According to ωB97X-D3(BJ), gaseous SiMe2(nBu) (name: butyldimethylsilicon) has a minimum Si–C distance between central atom and ligand of 1.881 Å, a longest center-to-ligand Si–C distance of 1.889 Å, a smallest angle between two Si–C bonds at the same Si atom of 109 degrees and a largest ∠C–Si–C of 110 degrees. According to r2SCAN+rVV10, layered hexagonal (held flat) Al0.75Sc0.25N with O on 12.5% of the anion sites and compensating vacancies on 4.17% of the cation sites (stress-free, one quasi-random Al34Sc12N42O6 cell) has an effective coordination number of O of 3.5 and a mean bond length around O of 1.949 Å.